Computed values

When Ga8SbAs7 (No. 216) is calculated with HSE06, the computed band gap is 0.9 eV.
We ran HSE06 on SrGeN2 (No. 14) and found that its computed band gap is 3.9 eV.